Compound & Case & Method & Shortest Cu–N interatomic distance involving the solute [Å] & Shortest Cu–Ti interatomic distance involving the solute [Å] & Bader charge of the Cu solute [e] & Volume of the Voronoi polyhedron around the Cu solute [Å3] \\
\hline
Cu substituting for Ti at the Σ5 (210)[001] symmetric tilt grain boundary in rock-salt TiN & most stable site, one solute atom per 0.80 nm² & r2SCAN meta-GGA & 1.86 & 2.53 & -0.20 & 14.7 \\